[r2SCAN] breathing pyrochlore CuGaCr4S8, V(Cr)^×, 28 atoms per supercell (remark: not the ground state): theoretical E_LUMO − E_HOMO = 0.121 eV
[HSE03+SOC] BaPdGe2(11-20) surface (R-3m), 4.3 Å slab (remark: doubtful: it includes the strain energy of another functional's geometry): γ_surf = 0.70 J m-2
[HISS] CdSe (Pmmn), (100) surface, 6.5 Å film: theoretical band-gap energy = 2.65 eV; vs experiment: bulk CdSe (phase not stated): band gap 1.7 eV (bulk macrocrystals)
[PET-OMat-S (machine-learned potential)] NdP (Fm-3m), (001) surface, 11.5 Å film: γ_surf = 0.67 J m-2
[PBEsol+DMFT] Ba3Fe2O5Te (P4/mmm) (remark: not the ground state): long-time d-shell moment in the paramagnet (maximum over sites) = 4.688 μ_B, largest instantaneous d-shell magnetic moment = 4.717 μ_B
[HSE06] MgCd4S2Te3 (R3m), (11-20) surface, 4.4 Å film: theoretical band-gap energy = 3.05 eV
[PET-OMat-S (machine-learned potential)] Mg4La2NdAg4 (Immm): incompressibility = 48 GPa
[rMS-RPBEl] LaCu2GaSn (P4/nmm): theoretical band-gap energy = 0.00 eV
[r2SCAN] Ba2LaRuO6 (P-1), Zr substituting for La, 1 in 4 (remark: not the ground state): net spin magnetisation per cell = 11 μ_B, largest local magnetic moment (spin contribution) = 1.723 μ_B
[HSE06] Mo5B2P (Fmmm), Se(P), site fraction 1/4: density of states within about 0.4 eV of the Fermi energy = 0.505 states/eV per atom
[rev-vdW-DF2] AlSCl (P3m1), freestanding sheet, 3-layer (remark: doubtful): E_vac − E_CBM = 7.16 eV
[HSE06] Si (P21/m), (010) surface, 3.8 Å film, hydrogen-capped: IP = 6.05 eV
[HISS+SOC] CdGaSbSe(11-20) surface (R3m), 10.8 Å slab: theoretical band-gap energy = 1.85 eV
[evGW0@PBEsol] cubic SrTiO3 (Pm-3m), Ni(Ti), 25% Ni doping: theoretical maximum bandgap in the neighbourhood of the Fermi energy = 2.252 eV, theoretical E_LUMO − E_HOMO = 2.252 eV; vs experiment: undoped SrTiO3 (Pm-3m): band gap 3.2 eV (bulk)
[SCAN+rVV10] V3Ni4Si4 (Immm), Vac(V)^× (6-fold site), pure-element reservoirs, 33-atom supercell (remark: doubtful: it includes the strain energy of another functional's geometry): ΔEf = 1.16 eV
[r2SCAN] cubic CdO2 (Pa-3), neutral O vacancy, 24-atom cell, Cd-rich: ΔEf = -0.48 eV